## OH⁻-induced rupture of the Si–Si bond in the model SiGe cluster SiF3-Si(GeH3)3 in water, 3 further explicit waters, etchant at 1 mol/L, associative path
LC-ωPBE-D3(BJ)/SMD//B3LYP-D4 results
remark: this method missed its lab check
Gibbs energy of the first transition state relative to the separated reactants (Si-O forms and 2 H transfers, 25 °C): 44.7 kJ/mol
Gibbs energy of the first intermediate relative to the separated reactants (adduct, 25 °C): -66.2 kJ/mol
Gibbs energy of the second transition state relative to the separated reactants (Si-O forms, 25 °C): -25.5 kJ/mol
Gibbs energy of the second intermediate relative to the separated reactants (adduct, 25 °C): -29.4 kJ/mol
Gibbs energy of the third transition state relative to the separated reactants (Si-Si breaks, 25 °C): 8.7 kJ/mol
Gibbs energy of the third intermediate relative to the separated reactants (with the bond broken and a new group on the center, 25 °C): -17.9 kJ/mol

## HCl-induced cleavage of the In-O bond in the In(OH)2(H2O)-OGa(OH)2(H2O) cluster model of an In, Ga, Zn or Sn oxide (e.g. IGZO or ITO), in aqueous solution, 3 further explicit waters, etchant at 1 mol/L, its parts already together, a path on which the metal first binds the new group
r²SCAN-D4/SMD//B3LYP-D4 results
remark: this method missed its lab check; includes the metal's uptake of water; the metal may hold too few waters; forms with a further bridge, which can be much lower, were left out
Gibbs energy of the first transition state relative to the separated reactants (In-Cl forms, 25 °C): -69.5 kJ/mol
Gibbs energy of the product complex relative to the separated reactants (25 °C): -94.8 kJ/mol

## Ge–N bond-breaking reaction of GeF3-NH2 (a cluster representing an oxidized germanium nitride surface) with F⁻ in water, 3 further explicit waters, etchant at 1 mol/L, associative path
DLPNO-CCSD(T)/CBS//B3LYP-D4 plus ωB97M-V/SMD solvation results
remark: this method missed its lab check; no saddle was found, so a constrained structure stands in for it
Gibbs energy of the first transition state relative to the separated reactants (Ge-O forms, 25 °C): 28.4 kJ/mol

## NH3-mediated Ge–Si bond hydrolysis in Ge(SiH3)2(OH)–SiH3 (SiGe cluster model) in water, 3 further explicit waters, etchant at 1 mol/L, associative path
LC-ωPBE-D3(BJ)/SMD//B3LYP-D4 results
remark: this method missed its lab check; in ωB97M-V/SMD it lies below a neighboring minimum, so is no barrier from that side
Gibbs energy of the first transition state relative to the separated reactants (Ge-O forms and H transfer, 25 °C): 40.5 kJ/mol

## oxidation of the Ge–Si linkage in the SiGe model compound Ge(OH)F2–SiH3 with AcOOH in H2O, 3 further explicit waters, etchant at 1 mol/L, multistep oxidation
PBE0-D3(BJ)/SMD//B3LYP-D4 results
remark: this method missed its lab check; no saddle was found, so a constrained structure stands in for it
Gibbs energy of the first transition state relative to the separated reactants (Si-O forms, Ge-Si breaks and 2 H transfers, 25 °C): 32.0 kJ/mol

## Si(OSiH3)2(SiH3)-H + NH2O⁻ (Si-H cleavage in water, Si native oxide cluster model), 3 further explicit waters, etchant at 1 mol/L, associative path
LC-ωPBE-D3(BJ)/SMD//B3LYP-D4 results
remark: this method missed its lab check; no saddle was found, so a constrained structure stands in for it
Gibbs energy of the first transition state relative to the separated reactants (Si-O forms, 25 °C): 29.9 kJ/mol

## the aqueous cleavage of the Ga-As bond of Ga(OH)2(H2O)-AsH2 (a cluster model of GaAs) by acetic acid, 3 further explicit waters, etchant at 1 mol/L, a path on which the metal first binds the new group
LC-ωPBE-D3(BJ)/SMD//B3LYP-D4 results
remark: this method missed its lab check; in ωB97M-V/SMD it lies below a neighboring minimum, so is no barrier from that side; includes the metal's uptake of water; the metal may hold too few waters
Gibbs energy of the first transition state relative to the separated reactants (Ga-O forms and H transfer, 25 °C): -9.4 kJ/mol

## acid hydrolysis of the Si–Cl bond in Si(SiH3)3–Cl (a cluster model of halogen-etched silicon) by H3O⁺ in aqueous solution, 4 further explicit waters, etchant at 1 mol/L, associative path
LC-ωPBE-D3(BJ)/SMD//B3LYP-D4 results
remark: this method missed its lab check; in ωB97M-V/SMD it lies below a neighboring minimum, so is no barrier from that side; probably too high, as the hydronium must stay beside the bond
Gibbs energy of the first transition state relative to the separated reactants (Si-O forms, 25 °C): 43.2 kJ/mol